At the HSE06 hybrid DFT level, a GeNi6Te2(100) slab (space group No. 107) (5.5 Å thick film) shows a DOS near EF (about ±0.2 eV) of 0.462 states/eV per atom.

According to EV93, NbW3 (space group P42/mmc) has a DOS near EF (about ±0.4 eV) of 0.655 states/eV per atom.

At the vdW-DF2 level, ordered CdS0.6Te0.4 (space group No. 8) shows a calculated HOMO-LUMO gap of 0.045 eV.

At the r2SCAN50 level, a neutral native O interstitial (O_i) in gillardite (Cl2Cu3H6NiO6) (periodic cell with 36 atoms) shows a calculated largest spacing between adjacent energy levels near the Fermi level of 8.552 eV, a calculated HOMO-LUMO gap of 8.552 eV, a total spin magnetic moment of the cell of 10 μB and a maximum spin magnetic moment on a single atom of 1.840 μB.

According to SG4, Ca replacing Mg (CaMg) in Mg2RhSr (space group No. 63) (1 in every 16 substituted) (remark: doubtful: it includes the strain energy of another functional's geometry) has a substitution energy E_sub of 0.31 eV.

At the r2SCAN meta-GGA level, Re substituting for Ti in AlB2-type TiB2 (space group P6/mmm) (1 in 8) shows a substitution energy E_sub of 3.30 eV.

At the DFT (PBEsol) level, Co2Fe5 (space group No. 166) shows a DOS near EF (about ±0.2 eV) of 0.552 states/eV per atom, a spin polarization P close to the Fermi level of -15.51 % and a maximum spin magnetic moment on a single atom of 2.637 μB.

According to HSE06 hybrid DFT, Se replacing P (SeP) (site 1 of 3) in As2Ga6NP3 (space group No. 1) (1 in every 6 substituted) has a calculated HOMO-LUMO gap of 0.000 eV.

At the DFT (PBEsol) level, a Fr3IO(10-10) slab (space group No. 194) (7.0 Å thick film) shows a conduction band minimum below the vacuum level of 1.79 eV.

According to DFT (PBEsol), a neutral vacant Ag site (VAg) (12-fold site) in Ag5MgZn (space group No. 123) (28-atom host supercell, chemical potentials taken from the elemental phases) has an E_form of 0.94 eV.

At the r2SCAN meta-GGA level, CdIn3Mg2Sc6 (space group No. 12) shows a DOS near EF (about ±0.4 eV) of 0.797 states/eV per atom, a VRH shear modulus G of 40.38 GPa, a Hill Young's modulus EH of 100.6 GPa, an isotropic Poisson ratio (VRH) of 0.246, a polycrystalline longitudinal sound velocity of 4.992 km/s and a speed of sound (shear waves, polycrystal) of 2.898 km/s.

At the HISS level, a Fe5ScTa4(101) slab (space group No. 123) (8.9 Å thick film) shows a magnetic moment of 0.73 μB/atom.

According to HSE06 hybrid DFT, Ag replacing Ta (AgTa) in AlCTa2 MAX phase (1 in every 16 substituted) has a DOS near EF (about ±0.4 eV) of 0.261 states/eV per atom.

At the HSE06 hybrid DFT level, Bi2O2Se3Sr2 (space group No. 12) shows a calculated bandgap energy of 1.69 eV.

According to PET-OMat-S+D3(BJ) (machine-learned potential), Ti substituting for Y (9-fold site) in Y2I3 (space group C2/m) (1 in 12) has a substitution energy E_sub of 1.72 eV.

According to AM05, a neutral vacant Cu site (VCu) (13-fold site) in Cu3Ta (space group No. 123) (Cu-rich limit, 32-atom supercell) (remark: doubtful: it includes the strain energy of another functional's geometry) has an E_form of 1.57 eV.